Compound; Space group; Method; Volume [Å³ per atom]
potassium bismuth mercury fluoride KBiHg2F8; Pmmm; r2SCAN meta-GGA; 15
Cs3(B12H12)Br; R-3m; r2SCAN meta-GGA; 13
BaHfAu2Ga2 intermetallic; P-6m2; r2SCAN meta-GGA; 23
Ti3WC4; I4/mmm; r2SCAN meta-GGA; 10
CrNi2Pt3 intermetallic; Cmmm; r2SCAN meta-GGA; 13
rubidium neptunium iridium oxide Rb2NpIr3O12; R-3m; r2SCAN meta-GGA; 15
ordered SrMg2.5Zn1.5; Cmc2_1; r2SCAN meta-GGA; 25
Na2MnSnCl6; R3; r2SCAN+U+rVV10; 25